Calculated properties

niobium cobalt antimonide (Nb4Co5Sb5) [I-4, No. 82] by hybrid DFT (HSE06) -> calculated least direct gap 1.80 eV, calculated band gap with spin-orbit coupling 1.48 eV, calculated least direct gap with spin-orbit coupling 1.80 eV
strontium lead bromide (SrPb5Br12) [C2/m, No. 12] by r²SCAN shifted to the HSE06 gap + spin-orbit coupling -> refractive index at 589 nm (perpendicular to the ab plane) 2.21, refractive index at 589 nm (along b) 2.34, refractive index at 589 nm (along a) 2.34
strontium palladium copper silicide (Sr2PdCu6Si) [R-3m, No. 166] by DFT (r2SCAN) -> reflectance (450 nm) 54 %, reflectance (550 nm) 58 %, reflectance (633 nm) 63 %, reflectance (650 nm) 64 %
ordered In0.2Ga0.4Al0.4 [C2/m, No. 12] by DFT (r2SCAN) -> reflectance (450 nm) 80 %, reflectance (550 nm) 79 %, reflectance (633 nm) 78 %, reflectance (650 nm) 78 %
rubidium actinium scandium sulfide (Rb4Ac3ScS8) [R-3m, No. 166] by r²SCAN+rVV10 -> calculated band gap with spin-orbit coupling 2.54 eV
zirconium niobium carbide (ZrNbC2) [R-3m, No. 166] by DFT (r2SCAN) -> colour CIELAB (L*) 62, colour CIELAB (a*) 1, colour CIELAB (b*) -12, colour CIELAB (C*) 12
intermetallic BaMgZn3 [P42/mmc, No. 131] by DFT (r2SCAN) -> states at the Fermi level per eV per atom of its element (Ba 5d) 1.20, states at the Fermi level per eV per atom of its element (Zn 3d) 0.005
K3In2Sb3 [Cmcm] by r²SCAN+rVV10 -> energy above hull 21 meV/atom, cohesive energy 2.56 eV/atom, density 4.31 g/cm³, formation energy with spin-orbit coupling -0.505 eV/atom
strontium zinc hydride (Sr2ZnH6) [P-3m1, No. 164] by DFT (r2SCAN) -> nearest neighbours (Zn–H) 1.83 Å, nearest neighbours (Sr–H) 2.56 Å
intermetallic MgRh8 [I4/mmm, No. 139] by DFT (r2SCAN) -> permittivity at 633 nm (ε1) -27, permittivity at 633 nm (ε2) 30
intermetallic BaCaGa [I4mm, No. 107] by DFT (r2SCAN) -> elastic constant (C11) 43.5 GPa, elastic constant (C12) 12.1 GPa, elastic constant (C13) 13.5 GPa, elastic constant (C33) 28.5 GPa, elastic constant (C44) 14.0 GPa, elastic constant (C66) 22.1 GPa
chromium iron arsenide (CrFeAs2) [Pnnm, No. 58] by DFT (r2SCAN) -> states at the Fermi level per eV per atom of its element (Cr 3d) 0.26, states at the Fermi level per eV per atom of its element (Fe 3d) 1.23, states at the Fermi level per eV per atom of its element (As 4s) 0.013, states at the Fermi level per eV per atom of its element (As 4p) 0.18
intermetallic CaYZnIn [F-43m, No. 216] by DFT (r2SCAN) -> interband ε2 (0.5 eV) 77, interband ε2 (0.75 eV) 56, interband ε2 (1 eV) 18, interband ε2 (1.25 eV) 9.0, interband ε2 (1.5 eV) 8.2, interband ε2 (2 eV) 21
Ag2SiO3 [P212121, No. 19] by r²SCAN + spin-orbit coupling -> valence spin splitting 3 meV, conduction spin splitting 0.00 meV
C11H17NO3 [P1, No. 1] by r²SCAN+rVV10 -> elastic constant (C44) 8.4 GPa, elastic constant (C55) 10.7 GPa, elastic constant (C66) 4.0 GPa, elastic constant (C14) -2.7 GPa, elastic constant (C15) 0.2 GPa, elastic constant (C16) -1.8 GPa
briartite (FeCu2GeS4) by DFT (r2SCAN) -> magnetic moment 0.00 μB per atom